1. Sc2ZnAl [Fm-3m], (110) surface, 7.1 Å film: PET-OMat-S (machine-learned potential) specific surface energy 1.24 J m⁻²
2. ReTa [Cmmm, orthorhombic], Mn dopant on a Re site (Mn$_\text{Re}$), site fraction 1/16: PBE near-Fermi-level density of states (DOS, window half-width ≈ 0.4 eV) 0.586 states/eV per atom, spin polarization P close to the Fermi level 8.13 %, net spin magnetic moment per cell 2.017 Bohr magnetons, maximum local spin moment 2.211 Bohr magnetons